{"compound": "clean (110) facet of W", "system": "reaction Hf(NMe2)4 → C8H23HfN4* + H* (by C-H scission; Hf(NMe2)4 = tetrakis(dimethylamido)hafnium) at a full inhibitor layer of diethyl sulfide (bound by Et2S → C2H5S* + C2H5*; 2.7 per nm²), A = 1.48 nm² per cell", "method": "r2SCAN+rVV10", "remark": "the inhibitors move aside, over an unknown barrier", "Bader partial charge on the reacting W atom in the transition-state structure [e]": 0.24, "Bader partial charge on the reacting C atom in the transition-state structure [e]": 0.17, "Bader partial charge on the reacting H atom in the transition-state structure [e]": -0.19}